{"formula": "MgZr3Co8", "sg": "R3m", "xc": "r2SCAN", "average Bader volume of Mg [Å³]": 5.5, "average Bader volume of Zr [Å³]": 13.9, "average Bader volume of Co [Å³]": 14.6}
{"formula": "EuZn2Si2O7", "sg": "Cmcm", "xc": "r2SCAN", "average Bader volume of Eu [Å³]": 20.7, "average Bader volume of Zn [Å³]": 10.5, "average Bader volume of Si [Å³]": 2.9, "average Bader volume of O [Å³]": 16.1}
{"formula": "Ba3Al2As4", "sg": "Pnma", "xc": "r²SCAN+rVV10", "average Bader volume of Ba [Å³]": 28.4, "average Bader volume of Al [Å³]": 7.7, "average Bader volume of As [Å³]": 40.0}
{"formula": "Cu3GeS4", "sg": "Pmn21", "xc": "r2SCAN", "average Bader volume of Cu [Å³]": 13.2, "average Bader volume of Ge [Å³]": 13.3, "average Bader volume of S [Å³]": 22.7}
{"formula": "NaFeInF6", "sg": "P42nm", "xc": "r²SCAN+U", "average Bader volume of Na [Å³]": 7.8, "average Bader volume of Fe [Å³]": 9.9, "average Bader volume of In [Å³]": 11.3, "average Bader volume of F [Å³]": 15.3}
{"formula": "C4H16N10O6S", "sg": "P-1", "xc": "r²SCAN+rVV10", "average Bader volume of C [Å³]": 4.4, "average Bader volume of H [Å³]": 2.3, "average Bader volume of O [Å³]": 17.5, "average Bader volume of N [Å³]": 15.2, "average Bader volume of S [Å³]": 3.6}
{"formula": "Sr2Pd6As3", "sg": "P-62m", "xc": "r2SCAN", "average Bader volume of Sr [Å³]": 17.6, "average Bader volume of Pd [Å³]": 19.7, "average Bader volume of As [Å³]": 20.2}
{"formula": "YAgSi", "sg": "P-62m", "xc": "r2SCAN", "average Bader volume of Y [Å³]": 15.6, "average Bader volume of Ag [Å³]": 21.0, "average Bader volume of Si [Å³]": 23.4}
{"formula": "CaCu4Au", "sg": "F-43m", "xc": "r2SCAN", "average Bader volume of Ca [Å³]": 11.8, "average Bader volume of Cu [Å³]": 13.6, "average Bader volume of Au [Å³]": 22.6}
{"formula": "Ag(BF4)2", "sg": "C2/m", "xc": "r²SCAN+rVV10", "average Bader volume of Ag [Å³]": 15.3, "average Bader volume of B [Å³]": 1.0, "average Bader volume of F [Å³]": 13.4}
{"formula": "BaSr2CrF8", "sg": "P-1", "xc": "r²SCAN+U", "average Bader volume of Ba [Å³]": 23.4, "average Bader volume of Sr [Å³]": 16.8, "average Bader volume of Cr [Å³]": 12.8, "average Bader volume of F [Å³]": 15.8}
{"formula": "AlTa4S8", "sg": "P63/mmc", "xc": "r2SCAN", "average Bader volume of Al [Å³]": 4.7, "average Bader volume of Ta [Å³]": 13.2, "average Bader volume of S [Å³]": 21.9}